Computed values

orthorhombic ZrWMo in Imma
functional: r2SCAN
formation energy: -0.1 eV/atom